## substitutional Al–S vacancy complex, with Al at the W site, in freestanding monolayer 2H-WS2
HSE results
remark: a lower bound, as the guest's own compounds aren't counted; not checked against measurements
E_form of the neutral defect, W-rich, Al reference: fcc bulk: 3.74 eV
E_form of the neutral defect, S-rich, Al reference: fcc bulk: 2.36 eV

## single Ti adatom on a free-standing MoS2 (2H) monolayer at 2% biaxial compression
HSE results
remark: the same atoms are lower as another defect; not checked against measurements
E_form of the neutral defect relative to bulk hcp Ti: 2.47 eV

## intralayer interstitial Al in free-standing monolayer MoSe2 (2H phase)
r²SCAN+rVV10 results
remark: the same atoms are lower as another defect; not checked against measurements
defect formation energy in the neutral charge state, with the Al chemical potential set by fcc Al: 3.76 eV

## Sb-for-S substitution in a freestanding 1T-phase PtS2 monolayer
r²SCAN+rVV10 results
remark: not checked against measurements
formation energy of the neutral defect relative to solid Sb and α-S: 1.36 eV

## Al adatom, S side, on free-standing monolayer Janus 2H-MoSSe
r²SCAN+rVV10 results
remark: depends on the cell's size; a carrier spreads over the cell; not checked against measurements
defect formation energy in the neutral charge state, with the Al chemical potential set by fcc Al: 1.85 eV

## adsorbed Ni atom on an isolated WSe2 monolayer (2H polytype) with both in-plane lattice constants expanded by 4%
HSE results
remark: the same atoms are lower as another defect; a hybrid suits the metal reservoir poorly; not checked against measurements
defect formation energy in the neutral charge state, with the Ni chemical potential set by fcc Ni: 1.83 eV

## adjacent oxygen substituents on two tellurium sites of the same plane in free-standing monolayer 2H-MoTe2
HSE results
remark: not checked against measurements
neutral defect formation energy referenced to O2 gas and solid Te: -2.65 eV